Simulation summary

anatase-phase TiO2 with 1 Dy substituted for Ti and 1 H inserted interstitially in a cell of 8 formula units, relaxed to zero stress, lowest-energy configuration sampled; HSE06 on r2SCAN+rVV10 geometries (remark: the same calculation in r2SCAN+rVV10 missed its lab check; these methods wrongly put other TiO2 phases below rutile); relative energy (rutile = 0) -77.4 meV per formula unit
the gas-phase dissociative electron attachment e⁻ + CH3CCl3 → CH3CCl2⁻ + Cl, parent molecule: 1,1,1-trichloroethane; B2GP-PLYP-D3(BJ)//ωB97X-D3(BJ) (remark: not checked against measurements); thermochemical reaction threshold ΔE(0 K) 1.86 eV
polar orthorhombic (Pca21) Hf0.5Zr0.5O2 with N on 6.25% of the anion sites and compensating vacancies on 3.12% of the O sites, zero external stress, one special quasi-random Hf16Zr16O58N4 cell, domain-wall-free switching with interchange of the spacer and polar layers; DFT-PBEsol (remark: the same calculation in r2SCAN+rVV10 missed its lab check; real films switch at far lower fields); Ec,int from the path's maximum slope, forward direction 6.1 MV/cm; backward-switching intrinsic Ec, from the steepest gradient of the energy–polarization path 3.2 MV/cm
the gas-phase reaction [La(NCO)3]2 → 2 La(NCO)3; CCSD(T)//PBE0-D3(BJ) (remark: not checked against measurements; the dimer is a loose pair); reaction enthalpy for dissociation at 298 K 318.8 kJ mol⁻¹
clean (0001) facet of Ru, methoxo(methyl)bis(methylcyclopentadienyl)hafnium adsorbed on a full inhibitor layer of 3-hexyne (bound by hexyne → C6H9* + ½ H2; 3.2 per nm²), less one molecule per cell,, 1.57 nm² periodic slab model; rev-vdW-DF2//r2SCAN+rVV10 (remark: not checked against measurements); E_ads of the molecule (negative = bound) -0.51 eV
clean Mo(110) single-crystal surface, ordered monolayer of the thiol C11H22S (R-SH → RS* + ½ H2, R = undec-10-enyl), grafting density 3.58 molecules/nm², 1 per simulation cell; rev-vdW-DF2 (remark: not checked against measurements); reaction energy per molecule relative to the uncoated surface and gas-phase molecules (negative = favorable) -3.35 eV; area-normalized reaction energy with respect to the uncoated substrate and the vapor (negative values favorable) -12.0 eV/nm²; work function of the bare surface 4.82 eV
β-Ga2O3 (space group C2/m), F on O's site, threefold (two octahedral Ga neighbors) O site, charge +1, no free-carrier scattering, 1e20 defects/cm³, averaged over directions; PBEsol (partly with r2SCAN force constants) + T-matrix and Boltzmann transport (remark: the same calculation in r2SCAN missed its lab check on dopants that give free carriers; the defect's scattering is probably a little low); lattice thermal conductivity κL at 200 K 26.0 W/mK; lattice thermal conductivity κL at 400 K 11.7 W/mK; lattice thermal conductivity κL at 600 K 7.62 W/mK
the gas-phase dissociative ionization e⁻ + BCl2(PH3) → BCl2 + PH3⁺ + 2 e⁻; B2GP-PLYP-D3(BJ)//ωB97X-D3(BJ) (remark: not checked against measurements); thermochemical reaction threshold ΔE(0 K) 10.55 eV
a-InGaZnO4 model prepared by cooling at 3 K/ps, Ga atom (bonded to 4 O; 3.19 Å from the defect) at interstitial H (charge +1; as a hydroxyl; nearest metals Ga at 2.3 Å, Ga at 2.6 Å, In at 2.8 Å, In at 3.1 Å and In at 3.1 Å); HSE06 on r2SCAN geometries (remark: such values missed their lab check; a learned potential made the glass); ⁷¹Ga quadrupolar coupling constant C_Q -9.5 MHz
gas-phase fragmentation of the SiN⁻ anion to Si⁻ and atomic N, parent molecule: silicon mononitride; ωB97M-V//ωB97X-D3(BJ) (remark: not checked against measurements; unsure, as CCSD(T) disagrees); D(0 K) 6.10 eV
hafnium zirconate (space group Pc), oxygen-site nitrogen, polar orthorhombic phase, Hf and Zr in alternate (001) planes, charge +3, at a 3-fold site of O, C1 symmetry, local vibrational mode: the 2nd highest of 2, mainly a stretch of O-N; RPBE at r2SCAN's lattice (remark: its lab check passed, but had no case like this; the structure may be metastable in r2SCAN; may lie within the host's longitudinal optical band); harm. freq. 791 cm⁻¹
Ge(SiH3)2(OH)-SiH3 + H2O2 reaction in water (Ge–Si bond oxidation, cluster model of SiGe), extra explicit H2O: 3, etchant: 1 mol/L, reaction type: multistep oxidation; ωB97M-V/C-PCM//B3LYP-D4 (remark: this method missed its lab check); ΔG of the product complex vs. separated reactants (25 °C) -426.3 kJ mol⁻¹
formation of surface-bound ethylcyclopentadienyl and SiI from adsorbed cyclo[C(CH2CH3)(SiI)CHCHCHCH] on the Si termination of NiSi2(111); RPBE//rev-vdW-DF2 (remark: not checked against measurements); reaction energy at infinite separation of the adsorbed species -0.16 eV
aluminium (space group Fm-3m), free-standing 0.69 nm thick (111) film, slab of 3 atomic layers, ordered H adlayer (7.3 atoms/nm²) on the top surface, 300 K, transport along [10-1]; PBEsol on rescaled r2SCAN geometries (remark: not checked against measurements); conductance per unit width in the ballistic limit 7.91 G₀/nm; area-normalized ballistic conductance 0.881 ×10¹⁵ S/m²; ballistic conductance per unit area normalised by its bulk value 0.605; CRTA conductivity divided by the bulk value at identical τ 0.387; G_bal/G_bal,clean along the same crystal direction 0.715
splitting of adsorbed SiCl2 into adsorbed SiCl and one chlorine adatom on the silicon-terminated (210) face of TiSi (axis lengths b < c < a); harmonic transition-state theory on optB88-vdW//rev-vdW-DF2 (remark: the same calculation in rev-vdW-DF2 missed its lab check on barriers); log10 k_fwd (s⁻¹) at 200 °C 11.8; log10 k_fwd (s⁻¹) at 300 °C 12.0; log10 k_fwd (s⁻¹) at 400 °C 12.1; base-10 logarithm of the per-site reverse rate constant in s⁻¹ at 300 °C and unit coverages 11.2; log10 of the reaction probability per gas-surface collision at 300 °C 0.0
gas-phase dissociative ionization e⁻ + AlMe3(AsH3) → AlMe3⁺ + AsH3 + 2 e⁻; r2SCAN-D4//ωB97X-D3(BJ) (remark: not checked against measurements); thermochemical reaction threshold ΔE(0 K) 9.00 eV